Calculated properties

compound & case & functional & remark & result \\
\hline
C(100)-(2×1):H diamond with one H per dimer C & etch step (*C)CH3 → *CH + CH2(g) (CH2 leaving; once the site has reacted with 2 H2), 1.01 nm² cell & r2SCAN+rVV10 & its k-points omit Γ, so the gap may be too wide; may include the relief of strain in an etched pit & calculated HOMO–LUMO gap of the thin slab after the step (including surface states, any gaseous product removed) 4.24 eV \\
the reaction SiH2I2* → SiH2I* + I* on Si-terminated NbSi2(10-12) precovered with 5.2 I per nm² & 1.53 nm² cell & RPBE//rev-vdW-DF2 & not checked against measurements; the surface itself rearranges; an adsorbed state may be short-lived & energy change of the surface reaction, each species adsorbed on its own -0.64 eV \\
the reaction Ru(chd)* → Ru* + chd* on Ru(10-11) & chd: 1,3-cyclohexadiene & harmonic transition-state theory on r2SCAN+rVV10//rev-vdW-DF2 & the same calculation in rev-vdW-DF2 missed its lab check on barriers; an adsorbate's ring lies on the surface, and has nearly left its metal; DFT didn't follow the whole path & log10(k$_{f}$/s⁻¹) at 200 °C 0.3; log10(k$_{f}$/s⁻¹) at 300 °C 2.5; log10(k$_{f}$/s⁻¹) at 400 °C 4.0 \\
the gas-phase dissociative electron attachment e⁻ + MgCl(NiPr2) → Mg(NiPr2) + Cl⁻ & - & PBE0-D3(BJ)//ωB97X-D3(BJ) & not checked against measurements & thermodynamic energy threshold E$_{thr}$ at 0 K 1.30 eV \\
NH-terminated TiN(111) (1 ML of NH on the sites of the next N layer) & Cl atom (in Cl3Zr; bonded to Zr; accepting an H bond from N; one of 3 alike) of the adsorbed product of the step N-H* + ZrCl4 → N-ZrCl3* + HCl, coverage 1.08 per nm² & PBEsol ΔSCF on r2SCAN+rVV10 geometries & its lab check passed, but had no case like this; an idealized termination; the product may have lower forms & Cl 2p3/2 binding energy (referenced to the Fermi level, calibrated to one measured line) 198.47 eV \\
NbOI$_{2}$-structured monolayer TaOI$_{2}$ & relaxed from a polar start & PBEsol & not checked against measurements; it has no polar well & lattice parameter along the M–O–M chain direction 3.863 Å; lattice constant along the halogen-bridged axis 7.406 Å; distance between the top and bottom atomic planes 4.58 Å; M–M bond alternation across the halogen bridges, long minus short 1.276 Å \\
a-InGaZnO (In:Ga:Zn = 3:2:1) & O atom (bonded to 3 Ga; 3.34 Å from the defect) at an O vacancy holding two H (charge +2; as one H on metal and a hydroxyl; the missing O was bonded to 2 In and 1 Ga; nearest metals In at 2.0 Å, In at 2.1 Å, Ga at 2.8 Å, Ga at 3.0 Å and Ga at 3.4 Å) & HSE06 on r2SCAN geometries & such values missed their lab check; a learned potential made the glass & ¹⁷O C_Q 5.34 MHz \\
reaction Ni(tmeda)Cl2(g) + BH3(g) → Ni(s) + BHCl2(g) + 2 C2H2(g) + 2 HCN(g) + 6 H2(g) & tmeda: tetramethylethylenediamine & CCSD(T) with measured sublimation enthalpies & - & reaction enthalpy at 298 K 7.49 eV \\
a-InGaZnO (In:Ga:Zn = 1:2:1) & O atom (neighbours Ga at 1.93 Å (which has 3 O), In at 2.15 Å (6 O), In at 2.22 Å (5 O); 2.9 Å from the defect) at an O vacancy holding one H (charge 0; as H on metal; the missing O was bonded to 1 In, 2 Ga and 1 Zn; nearest metals Ga at 1.8 Å, In at 1.9 Å, Zn at 2.6 Å, Ga at 2.6 Å and In at 3.6 Å) & LAK on r2SCAN geometries & not checked against measurements; a learned potential made the glass; this form is never the stable one in HSE06 & ¹⁷O isotropic hfcc -63.4 MHz; oxygen-17 principal hyperfine parameter A of smallest magnitude -49.5 MHz; intermediate-magnitude principal value of the ¹⁷O hyperfine tensor -49.8 MHz; principal ¹⁷O hyperfine coupling constant of largest magnitude -91.0 MHz \\
HfSiO$_{4}$ glass & reaction Si-O + HBr → Si-Br + H-O of one molecule with one Si-O bond, at one 1.6 Å bond picked as typical, with the attacked Si bonded to 4 O, and the leaving O to 2 Si at an angle of 131° to the bond & r2SCAN+rVV10 & a learned potential made the glass; the molecule splits at another bond first; the attacked bond doesn't fully break & ΔZPE of reaction (vs. free molecule + bare glass) 0.15 eV \\
clean ($\bar{1}$11)-oriented monoclinic HfO$_{2}$ surface & W atom (in F5W; bonded to 5 F, and to 2 O of the surface) of the adsorbed product of the step WF6 → WF5* + F*, coverage 0.76 per nm² & HSE06 ΔSCF on r2SCAN+rVV10 geometries & not checked against measurements; the product may have lower forms; less sure, as electrons probably drifted into a level that the hole pulls down; less sure for a transition metal in a compound & W 4f7/2 core-level shift with respect to W bound to 6 F atoms in gaseous WF$_{6}$ -3.43 eV \\
SrTiO$_{3}$ glass & reaction Sr-O + NH3 → Sr-NH2 + H-O of one molecule with one Sr-O bond, at one 2.41 Å bond picked for a low transition state, with the attacked Sr bonded to 7 O, and the leaving O to 2 Ti and 1 Sr at angles of 106° and 159° to the bond & rev-vdW-DF2 on r2SCAN+rVV10 geometries & barely checked against measurements; a learned potential made the glass; other bonds change too; probably about 0.2 eV too low, to judge by coupled cluster on molecules; the search is unsure in glasses with a metal; the attacked bond doesn't fully break & E$_{TS}$ (vs. free gas + empty glass) 0.57 eV \\